Within LAK on r2SCAN geometries, an O atom (bonded to 3 Ga; 3.76 Å from the defect) at an O vacancy holding one H (charge -1; as H on metal; the missing O was bonded to 3 Ga; nearest metals Ga at 1.9 Å, Ga at 1.9 Å, Ga at 2.0 Å, Ga at 2.6 Å and Ga at 3.2 Å) in Ga₂O₃ in the amorphous phase (remark: such values missed their lab check; a learned potential made the glass; metals trap two of the electrons) is found to have a ¹⁷O quadrupolar coupling constant C_Q of 4.21 MHz. An O atom (bonded to 2 In and 2 Zn; 3.63 Å from the defect) at an O vacancy holding one H (charge +1; as H on metal; the missing O was bonded to 1 Ga and 2 Zn; nearest metals Ga at 1.9 Å, Zn at 1.9 Å, Zn at 2.5 Å, Ga at 3.3 Å and Zn at 3.4 Å) in amorphous In-Ga-Zn-O (In:Ga:Zn = 1:1:2) was studied in r2SCAN (remark: such values missed their lab check; a learned potential made the glass), where its ¹⁷O quadrupolar coupling constant C_Q equals 3.42 MHz and its EFG tensor asymmetry equals 0.64. Within LAK on r2SCAN geometries, an O atom (bonded to 1 In, 1 Ga and 1 Zn; 3.21 Å from the defect) at interstitial H (charge -1; as a hydroxyl; nearest metals Zn at 2.4 Å, Zn at 2.5 Å, In at 2.6 Å, Ga at 2.9 Å and Ga at 3.3 Å) in amorphous In-Ga-Zn-O (In:Ga:Zn = 2:3:1) (remark: such values missed their lab check; a learned potential made the glass; metals trap two of the electrons, and in HSE06 such forms are almost never as stable as charge +1; includes a lasting rearrangement of the glass) is found to have a ¹⁷O quadrupolar coupling constant C_Q of 3.94 MHz. An O atom (bonded to 1 In and 2 Ga; 2.70 Å from the defect) at an O vacancy holding one H (charge +1; as H on metal; the missing O was bonded to 3 In; nearest metals In at 1.9 Å, In at 2.1 Å, In at 2.3 Å, In at 3.1 Å and Ga at 3.3 Å) in amorphous In-Ga-Zn-O (In:Ga:Zn = 2:1:1) was studied in HSE06 on r2SCAN geometries (remark: such values missed their lab check; a learned potential made the glass), where its ¹⁷O quadrupolar coupling constant C_Q equals 3.46 MHz. Within r2SCAN, an O atom (bonded to 1 In and 3 Zn; 3.67 Å from the defect) at an O vacancy holding one H (charge +1; as H on metal; the missing O was bonded to 1 In and 3 Zn; nearest metals Zn at 1.9 Å, Zn at 1.9 Å, In at 2.4 Å, Zn at 2.8 Å and In at 3.0 Å) in amorphous In-Zn oxide (In:Zn = 1:2) (remark: such values missed their lab check; a learned potential made the glass; includes a lasting rearrangement of the glass) is found to have a ¹⁷O quadrupolar coupling constant C_Q of 2.29 MHz and an EFG tensor asymmetry of 0.29. An O atom (bonded to 2 In and 1 Ga; 2.75 Å from the defect) at an O vacancy with one H 3.6 Å away (charge -1; as H on metal; the missing O was bonded to 3 In; the metals nearest to the vacant site are Ga at 1.7 Å, In at 1.7 Å, In at 2.3 Å, In at 3.1 Å and In at 3.1 Å) in amorphous In-Ga-Zn-O (In:Ga:Zn = 3:1:1) was studied in LAK on r2SCAN geometries (remark: such values missed their lab check; a learned potential made the glass; it may ionize in a larger cell; metals trap two of the electrons, and in HSE06 such forms are almost never as stable as charge +1), where its ¹⁷O quadrupolar coupling constant C_Q equals 4.62 MHz. An O atom (neighbours Ga at 1.91 Å (which has 4 O), Ga at 1.94 Å (4 O), Zn at 2.04 Å (4 O), In at 2.28 Å (5 O); 3.13 Å from the defect) at an O vacancy holding one H (charge +1; as H on metal; the missing O was bonded to 2 In and 2 Zn; nearest metals In at 1.9 Å, Zn at 2.0 Å, Zn at 2.2 Å, In at 3.0 Å and Ga at 3.0 Å) in amorphous In-Ga-Zn-O (In:Ga:Zn = 1:1:4) was studied in r2SCAN (remark: such values missed their lab check; a learned potential made the glass), where its ¹⁷O quadrupolar coupling constant C_Q equals -2.64 MHz and its EFG tensor asymmetry equals 0.66. An O atom (bonded to 1 In, 1 Ga and 1 Zn; 3.30 Å from the defect) at an O vacancy (charge +2; the missing O was bonded to 1 Ga and 3 Zn; nearest metals Zn at 2.3 Å, Zn at 2.4 Å, Zn at 2.6 Å, Ga at 3.0 Å and Zn at 3.4 Å) in amorphous In-Ga-Zn-O (In:Ga:Zn = 2:1:3) was studied in HSE06 on r2SCAN geometries (remark: such values missed their lab check; a learned potential made the glass), where its ¹⁷O quadrupolar coupling constant C_Q equals 5.95 MHz. An O atom (bonded to 2 Ga and 1 Zn; 2.86 Å from the defect) at an O vacancy with one H 2.1 Å away (charge -1; as H on metal; the missing O was bonded to 3 Ga; the metals nearest to the vacant site are Ga at 1.5 Å, Ga at 1.6 Å, Ga at 2.1 Å, Ga at 3.2 Å and Zn at 3.3 Å) in amorphous Ga-Zn-O with Ga:Zn = 5:1 was studied in LAK on r2SCAN geometries (remark: such values missed their lab check; a learned potential made the glass; metals trap two of the electrons), where its ¹⁷O quadrupolar coupling constant C_Q equals 5.70 MHz. An O atom (bonded to 3 In and 1 Zn; 3.04 Å from the defect) at an O vacancy holding one H (charge +1; as H on metal; the missing O was bonded to 4 In and 1 Zn; nearest metals Zn at 2.1 Å, In at 2.3 Å, In at 2.3 Å, In at 2.5 Å and In at 2.7 Å) in amorphous In-Zn-O with In:Zn = 2:1 was studied in HSE06 on r2SCAN geometries (remark: such values missed their lab check; a learned potential made the glass; the sign means little, as η is near 1), where its ¹⁷O quadrupolar coupling constant C_Q equals -0.74 MHz. Within LAK on r2SCAN geometries, an O atom (bonded to 3 In and 1 Ga at 1.93 to 2.49 Å) in amorphous In-Ga-O with In:Ga = 2:1 (sample 4, generated by quenching, no defect introduced) (remark: such values missed their lab check; a learned potential made the glass; the sign means little, as η is near 1) is found to have a ¹⁷O quadrupolar coupling constant C_Q of -3.55 MHz. An O atom (bonded to 2 In and 2 Zn; 3.41 Å from the defect) at an O vacancy holding one H (charge -1; as H on metal; the missing O was bonded to 1 In and 3 Zn; nearest metals Zn at 1.3 Å, In at 2.0 Å, Zn at 2.1 Å, Zn at 2.3 Å and Zn at 3.1 Å) in amorphous In-Zn oxide (In:Zn = 1:3) was studied in HSE06 on r2SCAN geometries (remark: such values missed their lab check; a learned potential made the glass; it may ionize in a larger cell; metals trap two of the electrons, and in HSE06 such forms are almost never as stable as charge +1), where its ¹⁷O quadrupolar coupling constant C_Q equals -1.87 MHz. Within HSE06 on r2SCAN geometries, an O atom (bonded to 2 Ga and 1 Zn; 2.70 Å from the defect) at an O vacancy (charge +2; the missing O was bonded to 1 Ga and 2 Zn; nearest metals Ga at 2.2 Å, Zn at 2.4 Å, Zn at 2.6 Å, Ga at 3.2 Å and Ga at 3.5 Å) in amorphous In-Ga-Zn-O (In:Ga:Zn = 1:4:1) (remark: such values missed their lab check; a learned potential made the glass; includes a lasting rearrangement of the glass) is found to have a ¹⁷O quadrupolar coupling constant C_Q of 5.30 MHz. An O atom (bonded to 3 Ga; 2.56 Å from the defect) at an O vacancy (charge +2; the missing O was bonded to 2 In and 1 Ga; nearest metals Ga at 2.0 Å, In at 2.1 Å, In at 2.5 Å, In at 3.0 Å and In at 3.2 Å) in amorphous In-Ga-O with In:Ga = 1:2 was studied in r2SCAN (remark: such values missed their lab check; a learned potential made the glass), where its ¹⁷O quadrupolar coupling constant C_Q equals 5.19 MHz and its EFG tensor asymmetry equals 0.46. An O atom (bonded to 1 In and 3 Zn; 3.60 Å from the defect) at interstitial H (charge -1; as H on metal; nearest metals Zn at 1.7 Å, Zn at 1.7 Å, Zn at 2.6 Å, In at 2.6 Å and In at 3.3 Å) in amorphous In-Zn-O with In:Zn = 1:5 was studied in LAK on r2SCAN geometries (remark: such values missed their lab check; a learned potential made the glass; usually not the lowest form at this charge), where its ¹⁷O quadrupolar coupling constant C_Q equals 2.50 MHz. Within r2SCAN with semicore states, an O atom (bonded to 2 In and 2 Zn at 1.90 to 2.42 Å) in amorphous In-Ga-Zn oxide (In:Ga:Zn = 3:2:1) (defect-free, quenched sample 7) (remark: such values missed their lab check; a learned potential made the glass; the sign means little, as η is near 1) is found to have a ¹⁷O quadrupolar coupling constant C_Q of -2.41 MHz. An O atom (bonded to 2 Ga and 1 Zn; 1.81 Å from the defect) at an O vacancy holding two H (charge +2; as one H on metal and a hydroxyl; the missing O was bonded to 2 Ga and 1 Zn; nearest metals Ga at 1.8 Å, Zn at 2.2 Å, Ga at 2.9 Å, Zn at 3.1 Å and Ga at 3.2 Å) in amorphous Ga-Zn-O with Ga:Zn = 1:1 was studied in LAK on r2SCAN geometries (remark: such values missed their lab check; a learned potential made the glass), where its ¹⁷O quadrupolar coupling constant C_Q equals 4.51 MHz. An O atom (bonded to 2 In and 1 Ga; 3.31 Å from the defect) at an O vacancy with one H 3.7 Å away (charge -1; as H on metal; the missing O was bonded to 4 In; the metals nearest to the vacant site are Ga at 1.7 Å, In at 1.7 Å, In at 1.8 Å, In at 3.2 Å and Zn at 3.6 Å) in amorphous In-Ga-Zn-O (In:Ga:Zn = 4:1:1) was studied in HSE06 on r2SCAN geometries (remark: such values missed their lab check; a learned potential made the glass; it may ionize in a larger cell; metals trap two of the electrons, and in HSE06 such forms are almost never as stable as charge +1), where its ¹⁷O quadrupolar coupling constant C_Q equals 4.44 MHz. An O atom (bonded to 3 In and 1 Ga; 3.01 Å from the defect) at interstitial H (charge -1; as a hydroxyl; nearest metals Ga at 2.4 Å, In at 2.6 Å, In at 2.7 Å, In at 2.7 Å and In at 3.2 Å) in amorphous In-Ga-Zn-O (In:Ga:Zn = 10:1:1) was studied in LAK on r2SCAN geometries (remark: such values missed their lab check; a learned potential made the glass; metals trap two of the electrons, and in HSE06 such forms are almost never as stable as charge +1; includes a lasting rearrangement of the glass), where its ¹⁷O quadrupolar coupling constant C_Q equals -3.78 MHz. An O atom (bonded to 1 Ga and 2 Zn; 3.26 Å from the defect) at interstitial H (charge +1; as a hydroxyl; nearest metals Ga at 2.2 Å, Ga at 2.4 Å, Ga at 2.6 Å, Ga at 3.1 Å and Zn at 3.3 Å) in amorphous Ga-Zn-O with Ga:Zn = 2:1 was studied in LAK on r2SCAN geometries (remark: such values missed their lab check; a learned potential made the glass), where its ¹⁷O quadrupolar coupling constant C_Q equals 5.11 MHz. Within LAK on r2SCAN geometries, an O atom (bonded to 3 In; 1.57 Å from the defect) at interstitial H (charge +1; as a hydroxyl; nearest metals In at 2.6 Å, In at 2.7 Å, In at 2.8 Å, In at 2.9 Å and In at 3.0 Å) in amorphous In-Zn-O with In:Zn = 5:1 (remark: such values missed their lab check; a learned potential made the glass) is found to have a ¹⁷O quadrupolar coupling constant C_Q of 2.98 MHz. An O atom (bonded to 4 In at 2.13 to 2.64 Å) in amorphous In-Ga oxide (In:Ga = 3:1) (defect-free, quenched sample 8) was studied in LAK on r2SCAN geometries (remark: such values missed their lab check; a learned potential made the glass), where its ¹⁷O quadrupolar coupling constant C_Q equals 3.97 MHz. An O atom (bonded to 4 Zn; 3.87 Å from the defect) at interstitial H (charge +1; as a hydroxyl; nearest metals Zn at 2.4 Å, Ga at 2.5 Å, Zn at 2.6 Å, Ga at 2.6 Å and Zn at 2.8 Å) in amorphous Ga-Zn oxide (Ga:Zn = 1:5) was studied in LAK on r2SCAN geometries (remark: such values missed their lab check; a learned potential made the glass), where its ¹⁷O quadrupolar coupling constant C_Q equals 4.08 MHz. An O atom (bonded to 2 In and 2 Zn; 2.97 Å from the defect) at an O vacancy holding one H (charge -1; as H on metal; the missing O was bonded to 1 In and 2 Zn; nearest metals Zn at 1.9 Å, Zn at 2.0 Å, In at 2.4 Å, In at 2.7 Å and Zn at 2.8 Å) in amorphous In-Ga-Zn oxide (In:Ga:Zn = 5:1:6) was studied in r2SCAN (remark: such values missed their lab check; a learned potential made the glass; metals trap two of the electrons, and in HSE06 such forms are almost never as stable as charge +1; the sign means little, as η is near 1), where its ¹⁷O quadrupolar coupling constant C_Q equals 2.73 MHz and its EFG tensor asymmetry equals 0.91. Within LAK on r2SCAN geometries, an O atom (bonded to 1 In, 1 Ga and 1 Zn; 3.04 Å from the defect) at an O vacancy holding two H (charge 0; as two H on metals; the missing O was bonded to 2 In and 2 Zn; nearest metals In at 2.0 Å, Zn at 2.0 Å, Zn at 2.2 Å, In at 2.7 Å and Ga at 3.3 Å) in amorphous phase of InGaZnO₄ (3 K/ps quench) (remark: such values missed their lab check; a learned potential made the glass) is found to have a ¹⁷O quadrupolar coupling constant C_Q of 4.41 MHz. Within LAK on r2SCAN geometries, an O atom (bonded to 1 Ga and 2 Zn at 1.80 to 1.95 Å) in amorphous Ga-Zn-O with Ga:Zn = 1:2 (sample 6, generated by quenching, no defect introduced) (remark: such values missed their lab check; a learned potential made the glass) is found to have a ¹⁷O quadrupolar coupling constant C_Q of 3.71 MHz. Within HSE06 on r2SCAN geometries, an O atom (bonded to 2 Ga and 1 Zn; 2.63 Å from the defect) at interstitial H (charge -1; as H on metal; nearest metals Ga at 1.6 Å, Ga at 2.7 Å, Zn at 2.7 Å, Zn at 3.0 Å and Zn at 3.3 Å) in amorphous In-Ga-Zn-O (In:Ga:Zn = 1:2:1) (remark: such values missed their lab check; a learned potential made the glass; usually not the lowest form at this charge) is found to have a ¹⁷O quadrupolar coupling constant C_Q of 5.78 MHz. An O atom (bonded to 2 In and 1 Ga; 2.67 Å from the defect) at an O vacancy holding two H (charge 0; as two H on metals; the missing O was bonded to 1 In and 2 Ga; nearest metals Ga at 1.6 Å, Ga at 2.1 Å, In at 2.4 Å, Ga at 3.2 Å and Ga at 3.6 Å) in amorphous In-Ga oxide (In:Ga = 1:5) was studied in HSE06 on r2SCAN geometries (remark: such values missed their lab check; a learned potential made the glass), where its ¹⁷O quadrupolar coupling constant C_Q equals 6.07 MHz. An O atom (bonded to 3 In and 1 Zn; 3.60 Å from the defect) at an O vacancy (charge +2; the missing O was bonded to 4 In; nearest metals In at 2.2 Å, In at 2.3 Å, In at 2.4 Å, In at 2.8 Å and Zn at 3.2 Å) in amorphous In-Zn-O with In:Zn = 1:1 was studied in HSE06 on r2SCAN geometries (remark: such values missed their lab check; a learned potential made the glass), where its ¹⁷O quadrupolar coupling constant C_Q equals 2.50 MHz. An O atom (bonded to 3 In and 1 Ga; 2.62 Å from the defect) at interstitial H (charge -1; as H on metal; nearest metals Ga at 1.5 Å, In at 2.0 Å, In at 2.8 Å, Ga at 3.1 Å and In at 3.5 Å) in amorphous In-Ga-O with In:Ga = 1:1 was studied in LAK on r2SCAN geometries (remark: such values missed their lab check; a learned potential made the glass; usually not the lowest form at this charge; the sign means little, as η is near 1), where its ¹⁷O quadrupolar coupling constant C_Q equals -3.23 MHz.